According to DD-r2SCAN, interstitial B in monoclinic HfO2 (P21/c) (net spin 0 μB at charge -1 and 1 μB at charge -2) (remark: a lower electronic state was found; one charge is never the lowest (negative U); such values missed their lab check) has a Franck-Condon photoionization energy for electron release from charge -2 of 2.60 eV.